When a neutral selenium vacancy defect (Vac_Se) (site 1 of 4) in Nb4GeSe8 in No. 2 (supercell of 26 atoms) is calculated with rVV10, the density of states within about 0.4 eV of the Fermi level is 0.451 states/eV per atom.
We ran v2-sregTM on a (1 0 0)-oriented Ag4Al3 surface in No. 71 (7.6 Å thick film) and found that its work function is 4.29 eV.